Computed values

SevenNet-0 (machine-learned potential) gives Al₄As₄In₃P₃ (R3m) a c44 of 17.44 GPa, an isotropic Poisson ratio (VRH) of 0.327, a HV (empirical estimate) of 3.567 GPa, a polycrystalline longitudinal sound velocity of 4.754 km/s, a S-wave velocity of the polycrystalline material of 2.413 km/s and a Debye temperature derived from elastic moduli of 276.5 K.

Stillinger-Weber (force field) gives Hg₂S₅Se₂Zn₅ (R3m) a c44 of 25.90 GPa, an isotropic Poisson ratio (VRH) of 0.339, a polycrystalline longitudinal sound velocity of 4.618 km/s, a S-wave velocity of the polycrystalline material of 2.278 km/s and a Debye temperature derived from elastic moduli of 271.1 K.

MACE-MPA-0 (machine-learned potential) predicts that Co₂Fe₄MnPt (I4/mmm) has a c44 of 141.2 GPa, an isotropic Poisson ratio (VRH) of 0.386, a polycrystalline longitudinal sound velocity of 4.982 km/s, a S-wave velocity of the polycrystalline material of 2.144 km/s and a Debye temperature derived from elastic moduli of 311.3 K.

SevenNet-0 (machine-learned potential) predicts that CrHf₂Pt (P4/mmm) (remark: doubtful: it relaxed to a cell whose proportions differ from the given one's by over 8%) has a c44 of 47.95 GPa, an isotropic Poisson ratio (VRH) of 0.393, a polycrystalline longitudinal sound velocity of 3.970 km/s, a S-wave velocity of the polycrystalline material of 1.670 km/s and a Debye temperature derived from elastic moduli of 216.7 K.

CHGNet 0.3.0 (machine-learned potential) gives Ti2MnF9 (P-3m1) a c44 of 37.57 GPa, an isotropic Poisson ratio (VRH) of 0.373, a polycrystalline longitudinal sound velocity of 6.181 km/s, a S-wave velocity of the polycrystalline material of 2.781 km/s and a Debye temperature derived from elastic moduli of 371.0 K.

PET-MAD-S 1.6 (machine-learned potential) predicts that NbRu₃TiW (P4mm) has a c44 of 38.66 GPa, an isotropic Poisson ratio (VRH) of 0.377, a polycrystalline longitudinal sound velocity of 4.832 km/s, a S-wave velocity of the polycrystalline material of 2.150 km/s and a Debye temperature derived from elastic moduli of 292.4 K.

MACE-MPA-0 (machine-learned potential) gives HfSc₃Zn₈ (P3m1) a c44 of 44.63 GPa, an isotropic Poisson ratio (VRH) of 0.270, a polycrystalline longitudinal sound velocity of 4.588 km/s, a S-wave velocity of the polycrystalline material of 2.577 km/s and a Debye temperature derived from elastic moduli of 334.2 K.

PET-OMAD-S (machine-learned potential) predicts that ordered Ba₀.₅Sr₀.₅ZnSi (P-6m2) has a c44 of 28.68 GPa, an isotropic Poisson ratio (VRH) of 0.207, a polycrystalline longitudinal sound velocity of 4.534 km/s, a S-wave velocity of the polycrystalline material of 2.755 km/s and a Debye temperature derived from elastic moduli of 312.2 K.